r2SCAN on HSE06 geometries gives the Nb_Hf-Vac_O complex in monoclinic hafnium dioxide in P21/c (charge 0, spin 1/2, on the O site with 4 Hf at a mean 2.20 Å, about C1 symmetry, nucleus: Hf with 7 O at 2.04 to 2.26 Å, 3.32 Å from the atom with the most spin) (remark: hardly checked against measurements for such a metal; the isotropic part lacks core polarization) a ¹⁷⁷Hf Fermi contact hyperfine interaction of 6.78 MHz and a ¹⁷⁷Hf anisotropic hyperfine parameter b (A∥ = a + 2b) of 0.25 MHz.